Calculated properties

Task: estimate the r2SCAN meta-GGA result for K2LuIO6 (space group Fm-3m).
Answer: volume per atom 13.5 A^3/atom

Task: estimate the r2SCAN meta-GGA result for MgZnGa2 (space group P4/mmm).
Answer: volume per atom 16.9 A^3/atom

Task: estimate the r2SCAN meta-GGA result for Sr2Zn4Sn3Ge (space group P-4m2).
Answer: volume per atom 23.4 A^3/atom

Task: estimate the r2SCAN meta-GGA result for EuMgSi (space group Pnma).
Answer: volume per atom 23.8 A^3/atom